DFT results

We ran DFT-r2SCAN on Ba4O18Sb3Sr2Y3 (space group No. 1) and found that its hole eff. mass (6° from [1−10]) is 2.1 m0, its valence-band hole effective mass at an angle of 7° to the reciprocal axis c* is 2.9 m0 and its hole eff. mass (2° from [110]) is 4.3 m0. We ran r2SCAN+rVV10 on Br8CdIn3K3 (space group No. 166) and found that its effective mass of holes in the a–b plane is 3.8 m0 and its effective hole mass along the crystallographic c axis is 0.82 m0. When K2HfSnS4 (space group P2/m) is calculated with r2SCAN+rVV10, the hole effective mass m_h* at 2° from [100] is 0.18 m0, the hole effective mass along the b axis is 0.38 m0 and the valence-band hole effective mass at an angle of 2° to the reciprocal axis c* is 2.0 m0. When Ba2F2O9Ti4 (space group No. 12) is calculated with DFT-r2SCAN, the hole effective mass along the b axis is 2.5 m0, the hole band mass in a direction inclined at 18° to [001] is 22 m0 and the hole mass 18° off the bc-plane normal is 25 m0. We ran r2SCAN+U on Mo2(PO4)(P2O7) (space group C2) and found that its hole effective mass along the b axis is 16 m0. We ran r2SCAN+U on AsCoO6Zn2 (space group No. 15) and found that its hole eff. mass (3° from [101]) is 2.5 m0, its hole effective mass along the b axis is 8.1 m0 and its hole band mass in a direction inclined at 24° to [001] is 11 m0. We ran r2SCAN+rVV10 on C14H17ClN2O3 (space group No. 2) and found that its hole band mass in a direction inclined at 4° to [001] is 3.1 m0 and its hole effective mass m_h* at 7° from [100] is 28 m0. We ran r2SCAN+rVV10 on ILiSrTe (space group No. 166) and found that its effective mass of holes in the a–b plane is 1.0 m0 and its effective hole mass along the crystallographic c axis is 22 m0.